Simulation summary

- Bi<sub>2</sub>Co<sub>2</sub>ScTa in Pmn2<sub>1</sub>, No. 31: r²SCAN energy above hull 130 meV/atom, cohesive energy 4.56 eV/atom, density 11.13 g/cm³, formation energy with spin-orbit coupling -0.175 eV/atom